Computed values

## bond scission in SiHBr3* yielding SiBr3* + H* on hexagonal MoSi2(10-11) terminated by Si atoms
harmonic transition-state theory on r2SCAN+rVV10//rev-vdW-DF2 results
remark: the same calculation in rev-vdW-DF2 missed its lab check on barriers; DFT didn't follow the whole path
log10 of the forward rate constant in s⁻¹ at 200 °C: 10.0
log10 of the forward rate constant in s⁻¹ at 300 °C: 10.4
log10 of the forward rate constant in s⁻¹ at 400 °C: 10.8
base-10 logarithm of the reactive sticking coefficient at 300 °C: -2.2

## surface reaction H2O* + Cl* → HCl* + OH* on the Al-terminated Al3Ti(110) surface
harmonic transition-state theory on optB88-vdW//rev-vdW-DF2 results
remark: the same calculation in rev-vdW-DF2 missed its lab check on barriers; a lower minimum lies just before the saddle
log10 of the forward rate constant in site⁻¹ s⁻¹ at 200 °C and unit coverages: 7.7
log10 of the forward rate constant in site⁻¹ s⁻¹ at 300 °C and unit coverages: 8.4
log10 of the forward rate constant in site⁻¹ s⁻¹ at 400 °C and unit coverages: 8.9

## reaction Co(acac)2* + H* → Co(acac)* + Hacac* on Si-terminated CoSi2(111), Hacac: acetylacetone (enol), acac: acetylacetonate
harmonic transition-state theory on r2SCAN+rVV10//rev-vdW-DF2 results
remark: the same calculation in rev-vdW-DF2 missed its lab check on barriers; a lower path, on which other bonds change too, may exist; only an estimate, as no saddle converged
log10 of the forward rate constant in site⁻¹ s⁻¹ at 200 °C and unit coverages: 4.7
log10 of the forward rate constant in site⁻¹ s⁻¹ at 300 °C and unit coverages: 6.7
log10 of the forward rate constant in site⁻¹ s⁻¹ at 400 °C and unit coverages: 8.1
log₁₀(k_−1/s⁻¹), reverse step, per site with θ = 1 for each reacting adsorbate, T = 300 °C: 6.9

## CH2C(O)CHC(CH2)O(a) → CH2C(O)CHC(CH)O(a) + H(a) on the Mo(321) facet
harmonic transition-state theory on r2SCAN+rVV10//rev-vdW-DF2 results
remark: the same calculation in rev-vdW-DF2 missed its lab check on barriers
log10 of the forward rate constant in s⁻¹ at 200 °C: 9.6
log10 of the forward rate constant in s⁻¹ at 300 °C: 10.2
log10 of the forward rate constant in s⁻¹ at 400 °C: 10.6
log₁₀(k_−1/s⁻¹), reverse step, per site with θ = 1 for each reacting adsorbate, T = 300 °C: 1.6

## dissociation of adsorbed CH3NH into adsorbed CH3N and adsorbed H on the Si-terminated (021) surface of C49-TiSi2 (indexed with a < c < b)
harmonic transition-state theory on r2SCAN+rVV10//rev-vdW-DF2 results
remark: the same calculation in rev-vdW-DF2 missed its lab check on barriers
log10 of the forward rate constant in s⁻¹ at 200 °C: 1.6
log10 of the forward rate constant in s⁻¹ at 300 °C: 3.6
log10 of the forward rate constant in s⁻¹ at 400 °C: 5.1
log₁₀(k_−1/s⁻¹), reverse step, per site with θ = 1 for each reacting adsorbate, T = 300 °C: 3.4

## reaction Ru(tmm)(CO)3* + O* → Ru(tmm)(CO)2* + CO2* on Ru(0001) precovered with 5.0 O per nm², 1.59 nm² cell, tmm: trimethylenemethane
harmonic transition-state theory on rev-vdW-DF2 results
remark: this method missed its lab check on clean surfaces' barriers; may be too fast, as any rise to the separated fragments isn't counted
log10 of the forward rate constant in site⁻¹ s⁻¹ at 200 °C and unit coverages: -1.7
log10 of the forward rate constant in site⁻¹ s⁻¹ at 300 °C and unit coverages: 0.8
log10 of the forward rate constant in site⁻¹ s⁻¹ at 400 °C and unit coverages: 2.6

## the reaction SiHF* → SiH* + F* on Si-terminated NbSi2(10-12)
harmonic transition-state theory on r2SCAN+rVV10//rev-vdW-DF2 results
remark: the same calculation in rev-vdW-DF2 missed its lab check on barriers; the surface itself rearranges
log10 of the forward rate constant in s⁻¹ at 200 °C: 4.8
log10 of the forward rate constant in s⁻¹ at 300 °C: 6.2
log10 of the forward rate constant in s⁻¹ at 400 °C: 7.2
log₁₀(k_−1/s⁻¹), reverse step, per site with θ = 1 for each reacting adsorbate, T = 300 °C: 4.7

## CH2NH* fragmentation step giving CH2* + NH* on a NiAl(110) slab with an Al/Ni mixed termination
harmonic transition-state theory on optB88-vdW//rev-vdW-DF2 results
remark: the same calculation in rev-vdW-DF2 missed its lab check on barriers
log10 of the forward rate constant in s⁻¹ at 200 °C: 3.7
log10 of the forward rate constant in s⁻¹ at 300 °C: 5.4
log10 of the forward rate constant in s⁻¹ at 400 °C: 6.7
log₁₀(k_−1/s⁻¹), reverse step, per site with θ = 1 for each reacting adsorbate, T = 300 °C: 3.4
base-10 logarithm of the reactive sticking coefficient at 300 °C: -2.3

## bond-breaking step that turns adsorbed Al(C2H5)I into adsorbed Al(C2H5) plus iodine adatom on Al/Sc-terminated Al3Sc(111)
harmonic transition-state theory on RPBE//rev-vdW-DF2 results
log10 of the forward rate constant in s⁻¹ at 200 °C: 12.2
log10 of the forward rate constant in s⁻¹ at 300 °C: 12.2
log10 of the forward rate constant in s⁻¹ at 400 °C: 12.3
log₁₀(k_−1/s⁻¹), reverse step, per site with θ = 1 for each reacting adsorbate, T = 300 °C: 11.0

## SiHI2(ads) → SiI2(ads) + H(ads) on Si-terminated PtSi(011) (axes b < a < c)
harmonic transition-state theory on r2SCAN+rVV10//rev-vdW-DF2 results
remark: the same calculation in rev-vdW-DF2 missed its lab check on barriers
log10 of the forward rate constant in s⁻¹ at 200 °C: 7.2
log10 of the forward rate constant in s⁻¹ at 300 °C: 8.3
log10 of the forward rate constant in s⁻¹ at 400 °C: 9.0
log₁₀(k_−1/s⁻¹), reverse step, per site with θ = 1 for each reacting adsorbate, T = 300 °C: 4.8

## the reaction CH3CH(CH2)OH* → CH3CH(CH)OH* + H* on Rh(111)
harmonic transition-state theory on optB88-vdW//rev-vdW-DF2 results
remark: the same calculation in rev-vdW-DF2 missed its lab check on barriers
log10 of the forward rate constant in s⁻¹ at 200 °C: 9.1
log10 of the forward rate constant in s⁻¹ at 300 °C: 9.8
log10 of the forward rate constant in s⁻¹ at 400 °C: 10.2
log₁₀(k_−1/s⁻¹), reverse step, per site with θ = 1 for each reacting adsorbate, T = 300 °C: 8.0

## the reaction Ir(cod)(Cp)* + O* → Ir(Cp)* + cyclo[CH(O)CH2CH2CHCHCH2CH2CH]* on Ir(211), cod: 1,5-cyclooctadiene
harmonic transition-state theory on optB88-vdW//rev-vdW-DF2 results
remark: the same calculation in rev-vdW-DF2 missed its lab check on barriers; a much lower path may exist; only an estimate, as no saddle converged
log10 of the forward rate constant in site⁻¹ s⁻¹ at 200 °C and unit coverages: -41.8
log10 of the forward rate constant in site⁻¹ s⁻¹ at 300 °C and unit coverages: -32.3
log10 of the forward rate constant in site⁻¹ s⁻¹ at 400 °C and unit coverages: -25.6
log₁₀(k_−1/s⁻¹), reverse step, per site with θ = 1 for each reacting adsorbate, T = 300 °C: -52.6

## reaction P2* → 2 P* on Si-terminated MnP-type RhSi(011) (axes b < a < c)
harmonic transition-state theory on optB88-vdW//rev-vdW-DF2 results
remark: the same calculation in rev-vdW-DF2 missed its lab check on barriers
log10 of the forward rate constant in s⁻¹ at 200 °C: 8.7
log10 of the forward rate constant in s⁻¹ at 300 °C: 9.5
log10 of the forward rate constant in s⁻¹ at 400 °C: 10.0
log₁₀(k_−1/s⁻¹), reverse step, per site with θ = 1 for each reacting adsorbate, T = 300 °C: 8.7

## fragmentation of surface-bound Mo(NH)(CO)4 into surface-bound Mo(CO)4 and NH on the (001) face of beta-Mo2N terminated by molybdenum and nitrogen
harmonic transition-state theory on optB88-vdW//rev-vdW-DF2 results
remark: the same calculation in rev-vdW-DF2 missed its lab check on barriers
log10 of the forward rate constant in s⁻¹ at 200 °C: 7.3
log10 of the forward rate constant in s⁻¹ at 300 °C: 8.3
log10 of the forward rate constant in s⁻¹ at 400 °C: 9.1

## surface reaction Ni(CH2CHCH2)(CH2CHCH)_ads → Ni(CH2CHCH2)_ads + CH2CHCH_ads over Ni(111)
harmonic transition-state theory on r2SCAN+rVV10//rev-vdW-DF2 results
remark: the same calculation in rev-vdW-DF2 missed its lab check on barriers; the saddle has no imaginary mode on a rigid slab
log10 of the forward rate constant in s⁻¹ at 200 °C: 8.3
log10 of the forward rate constant in s⁻¹ at 300 °C: 8.9
log10 of the forward rate constant in s⁻¹ at 400 °C: 9.4
log₁₀(k_−1/s⁻¹), reverse step, per site with θ = 1 for each reacting adsorbate, T = 300 °C: 12.1

## *Al(CH3)2Cl + *IrCl(CO)3 → *Al(CH3)2Cl2 + *Ir(CO)3 on the mixed Al/Ir-terminated IrAl(110) surface
harmonic transition-state theory on optB88-vdW//rev-vdW-DF2 results
remark: the same calculation in rev-vdW-DF2 missed its lab check on barriers; only an estimate, as no saddle converged; further bonds break past the saddle
log10 of the forward rate constant in site⁻¹ s⁻¹ at 200 °C and unit coverages: -1.4
log10 of the forward rate constant in site⁻¹ s⁻¹ at 300 °C and unit coverages: 1.0
log10 of the forward rate constant in site⁻¹ s⁻¹ at 400 °C and unit coverages: 2.7
log₁₀(k_−1/s⁻¹), reverse step, per site with θ = 1 for each reacting adsorbate, T = 300 °C: 0.8

## the reaction SiBr3Cl* → SiBr2Cl* + Br* on Si-terminated Mo3Si(110)
harmonic transition-state theory on rev-vdW-DF2 results
remark: this method missed its lab check on barriers; DFT didn't follow the whole path
log10 of the forward rate constant in s⁻¹ at 200 °C: 11.7
log10 of the forward rate constant in s⁻¹ at 300 °C: 11.8
log10 of the forward rate constant in s⁻¹ at 400 °C: 12.0
log₁₀(k_−1/s⁻¹), reverse step, per site with θ = 1 for each reacting adsorbate, T = 300 °C: -2.5
base-10 logarithm of the reactive sticking coefficient at 300 °C: -0.3

## the reaction CH3CCH2* → CH2CCH2* + H* on Si-terminated NiSi2(111)
harmonic transition-state theory on rev-vdW-DF2 results
remark: this method missed its lab check on barriers
log10 of the forward rate constant in s⁻¹ at 200 °C: 2.9
log10 of the forward rate constant in s⁻¹ at 300 °C: 4.4
log10 of the forward rate constant in s⁻¹ at 400 °C: 5.5
log₁₀(k_−1/s⁻¹), reverse step, per site with θ = 1 for each reacting adsorbate, T = 300 °C: 5.1

## CCN_ad → C2_ad + N_ad on Al-terminated γ-TiAl (110)
harmonic transition-state theory on rev-vdW-DF2 results
remark: this method missed its lab check on barriers
log10 of the forward rate constant in s⁻¹ at 200 °C: 7.7
log10 of the forward rate constant in s⁻¹ at 300 °C: 8.7
log10 of the forward rate constant in s⁻¹ at 400 °C: 9.4
log₁₀(k_−1/s⁻¹), reverse step, per site with θ = 1 for each reacting adsorbate, T = 300 °C: 1.3

## the reaction cyclo[CH2CH2CH2CH2CH]* → cyclo[CH2CH2CH2CHCH]* + H* on Sc/Si-terminated ScSi(010) (axes c < a < b)
harmonic transition-state theory on optB88-vdW//rev-vdW-DF2 results
remark: the same calculation in rev-vdW-DF2 missed its lab check on barriers; the program warned about an electronic state
log10 of the forward rate constant in s⁻¹ at 200 °C: 7.0
log10 of the forward rate constant in s⁻¹ at 300 °C: 8.1
log10 of the forward rate constant in s⁻¹ at 400 °C: 8.9
log₁₀(k_−1/s⁻¹), reverse step, per site with θ = 1 for each reacting adsorbate, T = 300 °C: 9.1

## the reaction acac* + O* → CH3C(O)CHC(CH2)O* + OH* on Co(0001), acac: acetylacetonate
harmonic transition-state theory on optB88-vdW//rev-vdW-DF2 results
remark: the same calculation in rev-vdW-DF2 missed its lab check on barriers; the barrier may be too low, as DFT didn't follow the whole path
log10 of the forward rate constant in site⁻¹ s⁻¹ at 200 °C and unit coverages: 2.8
log10 of the forward rate constant in site⁻¹ s⁻¹ at 300 °C and unit coverages: 4.6
log10 of the forward rate constant in site⁻¹ s⁻¹ at 400 °C and unit coverages: 5.9
log₁₀(k_−1/s⁻¹), reverse step, per site with θ = 1 for each reacting adsorbate, T = 300 °C: 6.6

## reaction Cu(acac)2* → Cu(CH3C(O)CHC(CH2)O)(acac)* + H* on Al-terminated θ-CuAl2(001) precovered with 5.5 CH3 per nm², 1.83 nm² cell, acac: acetylacetonate
harmonic transition-state theory on r2SCAN+rVV10//rev-vdW-DF2 results
remark: the same calculation in rev-vdW-DF2 missed its lab check on clean surfaces' barriers; a bond is so stretched that an adsorbate may be little more than its pieces; the layer rearranges into a higher form than its reference, and a lower one may exist; the surface itself rearranges; may be too fast, as any rise to the separated fragments isn't counted
log10 of the forward rate constant in s⁻¹ at 200 °C: 2.8
log10 of the forward rate constant in s⁻¹ at 300 °C: 4.6
log10 of the forward rate constant in s⁻¹ at 400 °C: 5.8

## Al(CH3)F(ads) → Al(CH3)(ads) + F(ads) on Al-terminated RuAl(100)
harmonic transition-state theory on RPBE//rev-vdW-DF2 results
log10 of the forward rate constant in s⁻¹ at 200 °C: 3.2
log10 of the forward rate constant in s⁻¹ at 300 °C: 4.8
log10 of the forward rate constant in s⁻¹ at 400 °C: 6.0
log₁₀(k_−1/s⁻¹), reverse step, per site with θ = 1 for each reacting adsorbate, T = 300 °C: 9.6

## surface reaction Ta(NH2)F4(ads) + H(ads) → Ta(NH2)F3(ads) + HF(ads) on N-terminated ε-TaN(10-11)
harmonic transition-state theory on RPBE//rev-vdW-DF2 results
remark: a reactant or product has no intact minimum
log10 of the forward rate constant in site⁻¹ s⁻¹ at 200 °C and unit coverages: -9.9
log10 of the forward rate constant in site⁻¹ s⁻¹ at 300 °C and unit coverages: -5.8
log10 of the forward rate constant in site⁻¹ s⁻¹ at 400 °C and unit coverages: -2.9

## the reaction Al(CH3)2BrCl* → Al(CH3)2Br* + Cl* on Al-terminated Al3Ta(110)
harmonic transition-state theory on r2SCAN+rVV10//rev-vdW-DF2 results
remark: the same calculation in rev-vdW-DF2 missed its lab check on barriers; an earlier saddle may be higher
log10 of the forward rate constant in s⁻¹ at 200 °C: 6.3
log10 of the forward rate constant in s⁻¹ at 300 °C: 7.5
log10 of the forward rate constant in s⁻¹ at 400 °C: 8.2
log₁₀(k_−1/s⁻¹), reverse step, per site with θ = 1 for each reacting adsorbate, T = 300 °C: 5.2

## SiH2(a) → SiH(a) + H(a) on the W(110) facet
harmonic transition-state theory on RPBE//rev-vdW-DF2 results
log10 of the forward rate constant in s⁻¹ at 200 °C: 12.7
log10 of the forward rate constant in s⁻¹ at 300 °C: 12.7
log10 of the forward rate constant in s⁻¹ at 400 °C: 12.8
log₁₀(k_−1/s⁻¹), reverse step, per site with θ = 1 for each reacting adsorbate, T = 300 °C: 9.3